With DFT-LDA, we obtain for rhombohedral Ir₂PtAl₄ (space group No. 166) a density of states within about 0.2 eV of the Fermi level of 0.257 states/eV per atom.
With DFT-LDA, we obtain for L12 TiAl3 (space group Pm-3m) (+1% uniaxial strain along [110], other dimensions held) a density of states within about 0.2 eV of the Fermi level of 0.584 states/eV per atom, a mean Fermi velocity of 5.208 10⁵ m/s, an energy relative to the unstrained cell of 1.063 meV/atom and a uniaxial stress, positive in tension of 2.218 GPa.
With DFT (PBEsol), we obtain for trigonal Hf₃C₂F (space group No. 164) (on the lattice of Hf3C2N) a density of states within about 0.2 eV of the Fermi level of 0.328 states/eV per atom.
Calculations on Ir4GeSi (space group P4/mmm) (on the lattice of Ni4GeSi) with MS-PBEl yield a density of states within about 0.2 eV of the Fermi level of 0.601 states/eV per atom.